Simulation summary

PBEsol run on alpha-TiPt, (110) slab, slab thickness = 4.7 Å finished: D(E) averaged from about 0.2 eV below to about 0.2 eV above EF = 1.057 states/eV per atom
LDA run on YCu4 in I4/mmm, (001) surface, 8.9 Å film finished: D(E) averaged from about 0.2 eV below to about 0.2 eV above EF = 0.557 states/eV per atom
TASK run on triclinic MnIr2Ni6 in No. 2, (100) slab, slab thickness = 8.6 Å (remark: not the ground state) finished: D(E) averaged from about 0.2 eV below to about 0.2 eV above EF = 1.003 states/eV per atom, spin polarization near the Fermi level = -65.88 %, maximum atom-resolved spin moment = 3.993 μB
r2SCAN run on AgCu3 in P4/mmm, (110) surface, 5.7 Å film (remark: doubtful) finished: D(E) averaged from about 0.2 eV below to about 0.2 eV above EF = 0.383 states/eV per atom
r2SCAN+D3(BJ) run on cubic Mg2Rh6C in No. 225, (111) slab, slab thickness = 9.0 Å finished: D(E) averaged from about 0.2 eV below to about 0.2 eV above EF = 0.683 states/eV per atom
r2SCAN run on monoclinic La6Te3SeS2 in No. 12, (010) slab, slab thickness = 6.4 Å finished: D(E) averaged from about 0.2 eV below to about 0.2 eV above EF = 0.633 states/eV per atom
r2SCAN+D3(BJ) run on hexagonal Ca2Cu3Ga in No. 194, (10-10) slab, slab thickness = 4.6 Å finished: D(E) averaged from about 0.2 eV below to about 0.2 eV above EF = 0.619 states/eV per atom
mBEEF run on Rh5Al, (101) slab, ~11 Å thick ({331} of the parent cubic lattice) finished: D(E) averaged from about 0.2 eV below to about 0.2 eV above EF = 1.140 states/eV per atom
PBEsol run on Fe5Pt2PdNi2 in P4/mmm, (110) surface, 7.4 Å film finished: D(E) averaged from about 0.2 eV below to about 0.2 eV above EF = 1.012 states/eV per atom, spin polarization near the Fermi level = -57.33 %, maximum atom-resolved spin moment = 3.128 μB
SG4 run on LaRuSn, (001) slab, thickness: approx. 10 Å, indexing: ordered cell, substitution: Lu for outermost La finished: D(E) averaged from about 0.2 eV below to about 0.2 eV above EF = 0.680 states/eV per atom
r2SCAN run on ZrSnS2Te2 in Pm, sheet, 1 layer finished: D(E) averaged from about 0.2 eV below to about 0.2 eV above EF = 0.254 states/eV per atom
HSE06 run on orthorhombic NiHfAs2 in No. 62, (001) slab, slab thickness = 6.5 Å finished: D(E) averaged from about 0.2 eV below to about 0.2 eV above EF = 0.419 states/eV per atom
r2SCAN run on ScMnSi in P4/nmm, (001) surface, 13.3 Å film finished: D(E) averaged from about 0.2 eV below to about 0.2 eV above EF = 0.363 states/eV per atom, spin polarization near the Fermi level = -31.21 %, maximum atom-resolved spin moment = 2.298 μB
PBEsol run on Ti4C2SSe in P-6m2, (11-20) surface, 6.4 Å film finished: D(E) averaged from about 0.2 eV below to about 0.2 eV above EF = 0.595 states/eV per atom
LDA run on hexagonal Sc6IrAs2 in No. 189, (10-10) slab, slab thickness = 12.6 Å finished: D(E) averaged from about 0.2 eV below to about 0.2 eV above EF = 1.180 states/eV per atom
mBEEF run on Y2RhNiAl in Imm2 finished: D(E) averaged from about 0.2 eV below to about 0.2 eV above EF = 0.723 states/eV per atom